At the PBEsol level, InGa5N4As2 (Cm) (+1.5% uniaxial strain along [010]) shows a strain energy E<sub>s</sub> of 1.616 meV atom⁻¹ and a uniaxial tensile stress (negative in compression) of 2.471 GPa. According to PBE, zinc-blende Si<sub>0.5</sub>Ge<sub>0.5</sub> (+3.6% shear strain between [110] and [001]) has a strain energy E<sub>s</sub> of 5.973 meV atom⁻¹ and a shear stress component of 2.402 GPa. At the PET-OMat-S (machine-learned potential) level, NiCuIn<sub>3</sub> (P3m1) (-1.5% uniaxial strain along [1-100]) shows a strain energy E<sub>s</sub> of 1.006 meV atom⁻¹ and a uniaxial tensile stress (negative in compression) of -1.171 GPa. At the Stillinger-Weber (force field) level, ordered Cd<sub>0.75</sub>Zn<sub>0.25</sub>Se (Cm) (-1% biaxial strain in the (010) plane) shows a strain energy E<sub>s</sub> of 1.866 meV atom⁻¹ and a mean in-plane stress (negative in compression) of -1.139 GPa. At the SevenNet-0 (machine-learned potential) level, NbP (niobium phosphide) (I4<sub>1</sub>md) (+3% biaxial strain in the (110) plane) shows a strain energy E<sub>s</sub> of 23.69 meV atom⁻¹ and a mean in-plane stress (negative in compression) of 7.376 GPa. According to PET-OMat-S (machine-learned potential), Hg4Zn4S7Se (P3m1) (-3% uniaxial strain along [0001]) has a strain energy E<sub>s</sub> of 5.738 meV atom⁻¹ and a uniaxial tensile stress (negative in compression) of -2.518 GPa. According to LDA, cubic cesium calcium chloride (+3% biaxial strain in the (110) plane, other dimensions held) has a strain energy E<sub>s</sub> of 11.87 meV atom⁻¹ and a mean in-plane stress (negative in compression) of 2.033 GPa. At the MACE-MPA-0 (machine-learned potential) level, orthorhombic nickel germanide (Pnma) (-3% biaxial strain in the (010) plane, other dimensions held) shows a strain energy E<sub>s</sub> of 23.91 meV atom⁻¹ and a mean in-plane stress (negative in compression) of -10.06 GPa. According to SCAN, a sheet of MoSSe (+1.5% biaxial strain in its plane) has a strain energy E<sub>s</sub> of 6.597 meV atom⁻¹ and a mean in-plane 2D stress (positive = tensile) of 2.211 N/m. According to MACE-MPA-0 (machine-learned potential), wurtzite BeSe (P63mc) (-3% biaxial strain in the (0001) plane) has a strain energy E<sub>s</sub> of 19.06 meV atom⁻¹ and a mean in-plane stress (negative in compression) of -5.895 GPa. At the PBEsol level, ordered K<sub>1.5</sub>Na<sub>0.5</sub>CrO<sub>4</sub> (P-3m1) (+2% uniaxial strain along [0001]) shows a strain energy E<sub>s</sub> of 1.058 meV atom⁻¹ and a uniaxial tensile stress (negative in compression) of 1.215 GPa. At the PET-OMAD-S (machine-learned potential) level, PtCuSn2 (Pnnm) (+3% biaxial strain in the (001) plane, other dimensions held) shows a strain energy E<sub>s</sub> of 24.84 meV atom⁻¹ and a mean in-plane stress (negative in compression) of 6.410 GPa. At the PBEsol level, ZrNb<sub>5</sub>CN<sub>5</sub> (P4mm) (+1.6% uniaxial strain along [001]) (remark: doubtful) shows a strain energy E<sub>s</sub> of 3.816 meV atom⁻¹. At the r2SCAN level, ScAuGe (P6<sub>3</sub>mc) (+3% biaxial strain in the (11-20) plane) shows a strain energy E<sub>s</sub> of 14.67 meV atom⁻¹ and a mean in-plane stress (negative in compression) of 4.040 GPa. At the LDA level, Tl3VSe4 (I-43m) (-3% biaxial strain in the (001) plane) shows a strain energy E<sub>s</sub> of 10.58 meV atom⁻¹ and a mean in-plane stress (negative in compression) of -2.170 GPa. According to PET-MAD-S 1.6 (machine-learned potential), In<sub>5</sub>AlP<sub>4</sub>As<sub>2</sub> (Cm) (+3% biaxial strain in the (001) plane) has a strain energy E<sub>s</sub> of 18.56 meV atom⁻¹ and a mean in-plane stress (negative in compression) of 3.737 GPa. According to PET-OMAD-S (machine-learned potential), In<sub>2</sub>Al<sub>2</sub>N<sub>3</sub>As (Cm) (+2.4% uniaxial strain along [010], other dimensions held) has a strain energy E<sub>s</sub> of 4.529 meV atom⁻¹ and a uniaxial tensile stress (negative in compression) of 3.889 GPa. At the LDA level, skippenite (Bi<sub>2</sub>Se<sub>2</sub>Te) (+1.6% uniaxial strain along [11-20]) shows a strain energy E<sub>s</sub> of 1.352 meV atom⁻¹ and a uniaxial tensile stress (negative in compression) of 0.928 GPa. According to PET-OMAD-S+D3(BJ) (machine-learned potential), CaBe<sub>2</sub>As<sub>2</sub> (P-3m1) (+1% uniaxial strain along [0001]) has a strain energy E<sub>s</sub> of 0.660 meV atom⁻¹ and a uniaxial tensile stress (negative in compression) of 1.329 GPa. At the MEAM (force field) level, MgAl<sub>3</sub> (Cmmm) (+1.5% biaxial strain in the (001) plane) shows a strain energy E<sub>s</sub> of 2.424 meV atom⁻¹ and a mean in-plane stress (negative in compression) of 1.417 GPa. At the PET-OMat-S (machine-learned potential) level, PdNi<sub>3</sub>SiGe<sub>3</sub> (Pm) (+3.38% shear strain between [001] and [010]) shows a strain energy E<sub>s</sub> of 3.307 meV atom⁻¹ and a shear stress component of 2.219 GPa. According to SevenNet-l3i5 (machine-learned potential), Mg2AgSn2 (I41/amd) (+1.5% biaxial strain in the (100) plane) has a strain energy E<sub>s</sub> of 1.615 meV atom⁻¹ and a mean in-plane stress (negative in compression) of 0.715 GPa. At the PBE level, CsCl-type CsAu (Pm-3m) (+1% uniaxial strain along [110]) shows a strain energy E<sub>s</sub> of 0.197 meV atom⁻¹ and a uniaxial tensile stress (negative in compression) of 0.149 GPa. At the PBEsol level, ordered Ga<sub>0.875</sub>Al<sub>0.125</sub>N (P3m1) (+1% biaxial strain in the (0001) plane) shows a strain energy E<sub>s</sub> of 2.873 meV atom⁻¹ and a mean in-plane stress (negative in compression) of 4.177 GPa.